We ran PBE on B2 FeCo (Pm-3m) and found that its unit-cell parameter a is 2.842 angstrom, its density is 8.305 g cm⁻³ and its average nearest-neighbor distance ⟨dNN⟩ is 2.461 angstrom. Experimentally, it has a = 2.86 Å (wairauite) and a density of 8.23 g/cm³ (wairauite, calculated from X-ray cell). We ran SevenNet-0 (machine-learned potential) on TaZrGe2Si2 (C2) (remark: without LO-TO splitting) and found that its highest optical phonon frequency at Γ is 285 cm^-1. We ran MACE-MPA-0 (machine-learned potential) on NiCoMn2Sb2 (R3m) and found that its lowest optical phonon frequency at Γ (imaginary shown as negative) is 90.04 cm^-1. When Ga2PdLi (Fm-3m) (at 10 GPa) is calculated with r2SCAN, the lowest optical phonon frequency at Γ (imaginary shown as negative) is 174.9 cm^-1. We ran CHGNet 0.3.0 (machine-learned potential) on a sheet of VSnS4 (on the lattice of NbSnS4) (remark: without LO-TO splitting) and found that its highest optical phonon frequency at Γ is 255 cm^-1. When Sn2BiKO6 (P4/mmm) is calculated with r2SCAN, the electron effective mass m* is 0.37 m_0. We ran PBE on Mn5Si3-type pentaniobium trisilicide (at 6 GPa) and found that its density of states N(E) averaged over approximately EF ± 0.4 eV is 0.685 states/eV per atom. We ran WC on FePd (R-3m) (-3% biaxial strain in the (10-10) plane) and found that its density of states N(E) averaged over approximately EF ± 0.2 eV is 0.948 states/eV per atom, its average electron speed at the Fermi level is 3.622 10⁵ m/s, its spin polarisation near the Fermi level is -70.65 % and its maximum local spin moment is 2.944 μ_B. In experiments on unstrained FePd (CuAuI type, P4/mmm), the ordered moment is 2.85 μB (for Fe). We ran SevenNet-0 (machine-learned potential) on Mg3InAlO6 (R3m) and found that its E_f is -2.3 eV/atom. When PtCoO2 (R-3m) (-0.75% biaxial strain in the (11-20) plane) is calculated with PBEsol, the atomic volume is 10 A^3/atom. When HgAg5SbO6 (P-31c) is calculated with PBE, the unit-cell parameter a is 6.023 angstrom, the cell parameter along the c axis is 12.48 angstrom, the density is 8.116 g cm⁻³ and the average nearest-neighbor distance ⟨dNN⟩ is 2.131 angstrom. We ran PET-OMat-S (machine-learned potential) on Cd5STe4 (R3m) and found that its atomic volume is 34 A^3/atom.